formula	space group	theory	remark	mixing enthalpy with respect to P3̄m1 SrMgAg₂Si₂ and P3̄m1 SrMgZn₂Si₂ [meV atom⁻¹]
monoclinic SrMgZnAgSi₂	Cm, No. 8	DFT-r2SCAN	doubtful: it includes the strain energy of another functional's geometry	13.38